- Ba₂SnSiS₆ [C2, monoclinic]: r²SCAN atomic volume 27.3 Å^3/atom
- CrNiP [Pnma]: GGA-PBEsol (remark: not the ground state) atomic volume 10.9 Å^3/atom